Calculated properties

With harmonic transition-state theory on RPBE//rev-vdW-DF2, we obtain for the reaction Ru(cymene)(chd)* → Ru(cyclo[CH2CHCHCHCHCH])(cymene)* + H* on Ru(0001) precovered with 5.0 O per nm² (1.59 nm² cell, chd: 1,3-cyclohexadiene, cymene: p-cymene) (remark: any barrier to entering the layer is left out; may be too fast, as any rise to the separated fragments isn't counted) a log10 of the reactive sticking coefficient at 300 °C, neglecting site blocking by the layer of -19.1.